* LiZn₂F₅ [Cmcm, No. 63]: r²SCAN's bands fitted to HSE06's (with spin-orbit coupling) band gap used in the calculation (HSE06 with spin-orbit coupling) 6.58 eV
* AlSe [P63/mmc]: r²SCAN's bands fitted to HSE06's (with spin-orbit coupling) band gap used in the calculation (HSE06 with spin-orbit coupling) 1.60 eV
* pyrite-type CdS₂, temperature: 900, bands: hse06, carriers: electrons, doping: 19: r²SCAN's bands fitted to HSE06's (with spin-orbit coupling) band gap used in the calculation (HSE06 with spin-orbit coupling) 2.19 eV
* chalcopyrite CuGaTe2 [I-42d], temperature: 600, bands: hse06, carriers: holes, doping: 19: r²SCAN's bands fitted to HSE06's (with spin-orbit coupling) band gap used in the calculation (HSE06 with spin-orbit coupling) 1.11 eV
* AgMg₂GaSe₄ [I4̄2m, No. 121]: r²SCAN's bands fitted to HSE06's (with spin-orbit coupling) band gap used in the calculation (HSE06 with spin-orbit coupling) 2.42 eV
* cubic Na3SbSe4 [I-43m]: r²SCAN's bands fitted to HSE06's (with spin-orbit coupling) band gap used in the calculation (HSE06 with spin-orbit coupling) 1.88 eV
* Mg2PbGeP4 [I-4]: r²SCAN's bands fitted to HSE06's (with spin-orbit coupling) band gap used in the calculation (HSE06 with spin-orbit coupling) 1.58 eV
* ZnInAsSe [R3m, No. 160]: r²SCAN's bands fitted to HSE06's (with spin-orbit coupling) band gap used in the calculation (HSE06 with spin-orbit coupling) 0.97 eV
* Mg₂CdZn₂Se₅ [Imm2, No. 44]: r²SCAN's bands fitted to HSE06's (with spin-orbit coupling) band gap used in the calculation (HSE06 with spin-orbit coupling) 2.40 eV
* Bi2ScSe4Cl [C2/m]: r²SCAN's bands fitted to HSE06's (with spin-orbit coupling) band gap used in the calculation (HSE06 with spin-orbit coupling) 1.32 eV
* Al₂SiSe [I4̄2d, No. 122]: r²SCAN's bands fitted to HSE06's (with spin-orbit coupling) band gap used in the calculation (HSE06 with spin-orbit coupling) 1.77 eV
* Mo2TeSe3 [Pbcm], temperature: 300, bands: hse06, carriers: electrons, doping: 19: r²SCAN's bands fitted to HSE06's (with spin-orbit coupling) band gap used in the calculation (HSE06 with spin-orbit coupling) 1.30 eV
* Tl₂CdSnTe₄ [I4̄2m, No. 121]: r²SCAN's bands fitted to HSE06's (with spin-orbit coupling) band gap used in the calculation (HSE06 with spin-orbit coupling) 0.68 eV
* alpha-BaZn₂As₂: r²SCAN's bands fitted to HSE06's (with spin-orbit coupling) band gap used in the calculation (HSE06 with spin-orbit coupling) 0.76 eV
* AgGaGeS₄ [I4̄, No. 82]: r²SCAN's bands fitted to HSE06's (with spin-orbit coupling) band gap used in the calculation (HSE06 with spin-orbit coupling) 3.06 eV
* Bi3W2SbO12 [P1]: r²SCAN's bands fitted to HSE06's (with spin-orbit coupling) band gap used in the calculation (HSE06 with spin-orbit coupling) 2.72 eV
* Zn₅SeS₄ [I4̄, No. 82], temperature: 900, bands: hse06, carriers: electrons, doping: 19: r²SCAN's bands fitted to HSE06's (with spin-orbit coupling) band gap used in the calculation (HSE06 with spin-orbit coupling) 3.00 eV
* BeZnSi₂P₄ [I4̄2m, No. 121], temperature: 600, bands: hse06, carriers: electrons, doping: 19: r²SCAN's bands fitted to HSE06's (with spin-orbit coupling) band gap used in the calculation (HSE06 with spin-orbit coupling) 1.53 eV
* ZnAlPSe [R3m, No. 160]: r²SCAN's bands fitted to HSE06's (with spin-orbit coupling) band gap used in the calculation (HSE06 with spin-orbit coupling) 2.81 eV
* In₂SiTe [I4̄2d, No. 122]: r²SCAN's bands fitted to HSE06's (with spin-orbit coupling) band gap used in the calculation (HSE06 with spin-orbit coupling) 1.15 eV
* Cd₂Zn₂SeS₃ [C2, No. 5]: r²SCAN's bands fitted to HSE06's (with spin-orbit coupling) band gap used in the calculation (HSE06 with spin-orbit coupling) 2.37 eV
* TiSnO₄ [P4̄2₁m, No. 113], temperature: 900, bands: hse06, carriers: holes, doping: 19: r²SCAN's bands fitted to HSE06's (with spin-orbit coupling) band gap used in the calculation (HSE06 with spin-orbit coupling) 3.47 eV
* TlBr₂ [Pnna, No. 52]: r²SCAN's bands fitted to HSE06's (with spin-orbit coupling) band gap used in the calculation (HSE06 with spin-orbit coupling) 2.78 eV
* Ag₂SiS₃ [P2₁/c, No. 14]: r²SCAN's bands fitted to HSE06's (with spin-orbit coupling) band gap used in the calculation (HSE06 with spin-orbit coupling) 2.51 eV
* Bi3InS6 [R3m]: r²SCAN's bands fitted to HSE06's (with spin-orbit coupling) band gap used in the calculation (HSE06 with spin-orbit coupling) 0.80 eV
* Ag₂InGaS₄ [I4̄, No. 82]: r²SCAN's bands fitted to HSE06's (with spin-orbit coupling) band gap used in the calculation (HSE06 with spin-orbit coupling) 1.83 eV
* AgZnInSe₃ [Cm, No. 8]: r²SCAN's bands fitted to HSE06's (with spin-orbit coupling) band gap used in the calculation (HSE06 with spin-orbit coupling) 0.93 eV
* MgZn₂Se₃ [Cmc2₁, No. 36], temperature: 900, bands: hse06, carriers: electrons, doping: 19: r²SCAN's bands fitted to HSE06's (with spin-orbit coupling) band gap used in the calculation (HSE06 with spin-orbit coupling) 2.79 eV
* MgSnP₂ [I4̄2d, No. 122]: r²SCAN's bands fitted to HSE06's (with spin-orbit coupling) band gap used in the calculation (HSE06 with spin-orbit coupling) 2.15 eV
* Lu₂UO₆ [P2/c, No. 13], temperature: 900, bands: hse06, carriers: electrons, doping: 19: r²SCAN's bands fitted to HSE06's (with spin-orbit coupling) band gap used in the calculation (HSE06 with spin-orbit coupling) 2.73 eV
* SrGa₂As₂ [P2/m, No. 10], temperature: 300, bands: hse06, carriers: electrons, doping: 18: r²SCAN's bands fitted to HSE06's (with spin-orbit coupling) band gap used in the calculation (HSE06 with spin-orbit coupling) 0.83 eV
* ScVO₂(TeO₃)₂ [P2₁/c, No. 14]: r²SCAN's bands fitted to HSE06's (with spin-orbit coupling) band gap used in the calculation (HSE06 with spin-orbit coupling) 3.77 eV